When GeKLaO4 (P4/nmm) is calculated with DFT-PBEsol, the directionally averaged hole effective mass (harmonic mean) is 1.906 m₀.

We ran DFT-PBEsol on beta-Ge3N4 (P6_3/m) ((0001) biaxial strain, ε = +1.2%) and found that its mean in-plane stress σ∥ (positive = tensile) is 4.807 GPa.